1. SiO2 on Si(001) (model 2), Si atom (bonded to 1 O at 1.64 Å and 3 Si at 2.36 to 2.40 Å; 2.3 Å into the Si from the interface) in a stack: HSE06 ΔSCF (remark: atoms' shifts narrowly missed their lab check; one small model of the interface; the frozen core made Si's shifts 12% too large in test molecules) Si 2p binding energy shift relative to the average inside the Si layer 0.88 eV